Calculations on a surface Mo atom (bonded to 2 O and 10 Mo, and to O of the adsorbate; 1.1 Å below the adsorbate-free surface's top heavy atom) beside reacted HCOOH (split into CHO2 (on Mo) and H (on O)) on Mo(110), with half a layer of O in threefold hollows (2×1) (coverage 0.89 per nm²) with RPBE ΔSCF on r2SCAN+rVV10 geometries (remark: other products may be lower) yield a core-level Mo 3d5/2 binding energy (from the Fermi level, calibrated to one measured line) of 228.28 eV and a core-level Mo 3d5/2 binding-energy shift (relative to the substrate's own line) of 0.38 eV.